Calculated properties

* hafnium silicate (I4$_1$/amd), P–H defect pair (P$_{\mathrm{Si}}$–H$_{\mathrm{i}}$), charge -1, spin 1/2, about C1 symmetry, nucleus: O with 1 P at 1.78 Å and 2 Hf at 2.09 to 2.23 Å, 1.78 Å from the atom with the most spin: DFT-HSE06 (remark: this charge is never the stable one) atomic p spin population ρ$_p$ (PAW sphere) 0.056 electrons
* bilayer of GaSe-type GaInS2 (S-Ga-In-S from the bottom) on SnS2 in AbC AbbA stacking, sites lettered from the bottom, anions in capitals, strained to a common lattice: rev-vdW-DF2 (remark: not checked against measurements) VB edge position relative to E$_{vac}$ on the upper side -6.666 eV, conduction band edge with respect to the vacuum level above the slab -5.788 eV
* silicon dangling bond with two Si neighbors and one O neighbor, near the interface between Si(001) and SiO$_2$, 1.2 Å into the Si from interface 1, total charge +1, reaction: Si-H + H on an anion → bare Si + H2: DFT-r2SCAN (remark: one path at one site in one model; the reactants have a lower arrangement; the same calculation in HSE06 missed its lab check) relative energy of the initial configuration (zero: isolated neutral dangling bond + gaseous H$_2$ + hole at the top of the Si valence band) -0.27 eV
* an interstitial O2 molecule in amorphous In-Ga-Zn oxide (In:Ga:Zn = 1:4:1): HSE06 (relaxed in HSE06) (remark: a learned potential made the glass; not checked against measurements, and a related check on crystals missed) standard deviation of the (0/-2) charge transition level across sites adjacent to voids 0.22 eV, standard deviation of the (0/-1) charge transition level across sites adjacent to voids 0.35 eV, standard deviation of the (-1/-2) charge transition level across sites adjacent to voids 0.28 eV
* fluorinated anatase TiO$_2$(101) with 5.2 terminal and 5.2 bridge-bonded F/nm², after 2:1 F-for-O substitution at 2.6 O/nm², 1.16 nm² cell: r2SCAN+rVV10 (remark: a rebuilt layer, which a real surface needn't reach) number of back bonds broken in the simulation cell 4
* β-Si$_3$N$_4$(0001) functionalized with NH$_2$ at 6.0/nm² and NH at 6.0/nm², band of the antisymmetric Mo-C stretch of C bonded to Mo and O (3 modes per cell) at the reacting site after the step Mo(CO)6 → Mo(CO)5* + CO, 1.5 nm² cell: DFT-PBEsol (remark: the product may have lower forms) average length of the stretching bonds 2.027 Å
* the reaction Mo((CH3)3CN)2(N(CH3)2)2* → Mo((CH3)3CN)(N(CH3)2)2* + (CH3)3CN* on Si-terminated tetragonal MoSi2(112) precovered with 3.6 I per nm², 1.65 nm² cell: RPBE//rev-vdW-DF2 (remark: the surface itself rearranges; the reactant is unbound in this method, so this means little) activation barrier relative to the adsorbed reactant 2.97 eV
* a-GaZnO (Ga:Zn = 2:1), O atom (bonded to 2 Ga and 1 Zn; 2.86 Å from the defect) at interstitial H (charge +1; as a hydroxyl; nearest metals Zn at 2.4 Å, Ga at 2.4 Å, Ga at 2.6 Å, Zn at 2.6 Å and Ga at 2.8 Å): DFT-r2SCAN (remark: such values missed their lab check; a learned potential made the glass; includes a lasting rearrangement of the glass) C_Q(¹⁷O) 5.46 MHz, EFG asymmetry parameter η 0.60
* an As dangling bond (backed by two Ga) near the interface of Al2O3 on As-terminated GaAs(001), 0.7 Å into the GaAs from interface 1, the upper As-terminated (001) face of GaAs against Al2O3, total charge 0, reaction: As-H → H in one of that atom's back bonds: RPBE (remark: one path at one site in one model; the bonds that change differ from those named; the products have a lower arrangement; not checked against measurements) back-reaction barrier, E$_b$,rev 0.05 eV, reaction energy, ΔE 1.65 eV
* SiO$_2$/Si$_3$N$_4$ stack, N dangling bond (backed by two Si) (charge -1; 4.4 Å into the amorphous Si3N4 from the interface; nearest its centre are N at 0.0 Å, Si at 1.6 Å and Si at 1.6 Å) in a stack: PBEsol on HSE06 geometries (remark: atoms' shifts narrowly missed their lab check; one small model of the interface) defect-induced N 1s BE shift in the initial-state approximation (one atom, 0.0 Å from the defect center) -2.22 eV, initial-state Si 2p BE shift due to the defect for the atom with the lower of 2 distinct values 1.6 Å from its center -1.24 eV, initial-state Si 2p core-level shift (CLS) in binding energy due to the defect for a single atom at 1.6 Å from its centre (higher in value of 2 inequivalent sites there) -1.12 eV, defect-induced N 1s BE shift in the initial-state approximation (one atom, 2.7 Å from the defect center) -0.77 eV, defect-induced N 1s BE shift in the initial-state approximation (one atom, 2.8 Å from the defect center) -0.80 eV, average initial-state N 1s BE shift due to the defect for the 4 atoms in the lower-valued of 2 groups 2.9 Å from its center -0.70 eV
* cubic Y2O3 (Ia-3), Al on Y's site next to Si on Y's site, charge -1, on the Y site with 6 O at 2.28 Å and the Y site with 6 O at 2.25 to 2.33 Å, atom: Si with 3 O at 1.73 to 1.81 Å, part of the defect: HSE06 ΔSCF on r2SCAN geometries (remark: such values missed their lab check; the frozen core may make Si's shifts 10 to 20% too large) Si 2p core-level binding energy shift relative to substitutional Si on the Y site in charge state +1 -2.36 eV
* a-InZnO (In:Zn = 2:1), In atom (neighbours O at 2.03, 2.12, 2.18, 2.24 and 2.26 Å; nearest metal In at 3.08 Å; 3.99 Å from the defect) at an O vacancy (charge +2; the missing O was bonded to 3 In and 1 Zn; nearest metals Zn at 2.1 Å, In at 2.4 Å, In at 2.5 Å, In at 3.0 Å and Zn at 3.7 Å): HSE06 ΔSCF on r2SCAN geometries (remark: not checked against measurements; a learned potential made the glass; includes a lasting rearrangement of the glass; without the cell's charged background, about 0.2 eV higher per unit of positive charge) In 3d BE shift vs. mean In BE of the defect-free film 0.14 eV
* planar-constrained hexagonal h-AlN with 16.7% of the cations replaced by Zn and 16.7% by Zr, clamped to the wurtzite phase's (0001) plane at +2% biaxial strain, one quasi-random Al32Zn8Zr8N48 cell: r2SCAN+rVV10 (remark: not checked against measurements) unit-cell dimension a 3.285 Å, lattice parameter c 4.524 Å
* (101)-oriented α-cristobalite SiO$_2$ with surface concentrations of 2.4 × 10¹⁴ OSi(CH3)3/cm² and 2.4 × 10¹⁴ OH/cm², N atom (in NH; bonded to H, and to C and Si of the surface; accepting an H bond from O, donating an H bond to O) of reacted NH (turned into CH4N (with CH3 from the slab, on Si)), coverage 0.61 per nm²: r2SCAN ΔSCF on r2SCAN+rVV10 geometries (remark: its lab check passed, but had no case like this; one of several forms of this termination; other products may be lower) N 1s BE (vs. E$_{vac}$ of the adsorbate-free surface, one-point calibration to experiment) 403.52 eV
* single interstitial Ag atom in a-HfO$_2$, charge +1, mean over cells' lowest sites: DFT-r2SCAN (remark: this method missed its lab check; a learned potential made the glass) nearest-neighbor distance of Ag 2.17 Å
* a-InZnO (In:Zn = 1:5), Zn atom (bonded to 5 O; 3.57 Å from the defect) at an O vacancy (charge 0; the missing O was bonded to 1 In and 3 Zn; nearest metals Zn at 1.6 Å, Zn at 2.1 Å, Zn at 2.3 Å, In at 2.6 Å and Zn at 3.3 Å): HSE06 on r2SCAN geometries (remark: such values missed their lab check; a learned potential made the glass) ⁶⁷Zn quadrupolar coupling constant C_Q 8.5 MHz